formula; space group; theory; theoretical density [g/cm^3]; energy relative to competing phases [meV per atom]
Pd2S3; Pmmn; rev-vdW-DF2; 4.82; 74